Ba4Cu2Sc2O9 (Pmmm)
functional: r²SCAN
remark: the magnetic order is undecided
magnetic moment per atom: 0.03 μB/atom

Y3Te2Se (C2/m)
functional: r²SCAN+rVV10
magnetic moment per atom: 0.00 μB/atom

Ag2S3 (Fdd2)
functional: HSE
magnetic moment per atom: 0.00 μB/atom

AlZnPSe (R3m)
functional: HSE06+D3
magnetic moment per atom: 0.00 μB/atom

Ni5Lu (P6/mmm)
functional: r²SCAN
magnetic moment per atom: 0.33 μB/atom

NbHfC2 (R-3m)
functional: r²SCAN
magnetic moment per atom: 0.00 μB/atom

Sn3Cu3S8 (R-3m)
functional: r²SCAN
magnetic moment per atom: 0.07 μB/atom

Pb3Sr2O8 (C2/m)
functional: HSE
magnetic moment per atom: 0.00 μB/atom